| Crystal | Space group | Method | Result |
|---|---|---|---|
| C16H12FeN8 | C2/c | r2SCAN+rVV10 | nearest neighbours (C–H) 1.08 Å; nearest neighbours (C–N) 1.17 Å; nearest neighbours (C–C) 1.38 Å; nearest neighbours (Fe–N) 1.92 Å |
| Sr-La-Ru compound SrLa2Ru | R3m | r2SCAN | nearest neighbours (La–Ru) 2.83 Å; nearest neighbours (Sr–Sr) 4.21 Å |
| Sr2Pd3Ga9 | C2/c | r2SCAN | nearest neighbours (Pd–Ga) 2.64 Å; nearest neighbours (Sr–Ga) 3.11 Å |
| silver hafnium fluoride AgHfF6 | Fm-3m | r2SCAN | nearest neighbours (Hf–F) 2.00 Å; nearest neighbours (Ag–F) 2.20 Å |
| La-Hf-Ni compound LaHfNi10 | Pmmm | r2SCAN | nearest neighbours (Ni–Ni) 2.33 Å; nearest neighbours (Hf–Ni) 2.66 Å; nearest neighbours (La–Ni) 2.85 Å |
| Li-Pt compound LiPt | P-6m2 | r2SCAN | nearest neighbours (Li–Pt) 2.62 Å |
| Ca8In2SiN4 | Ibam | r2SCAN | nearest neighbours (Si–N) 1.75 Å; nearest neighbours (Ca–N) 2.32 Å; nearest neighbours (In–In) 3.10 Å |
| Co-In compound CoIn3 | P4_2/mnm | r2SCAN | nearest neighbours (Co–In) 2.58 Å |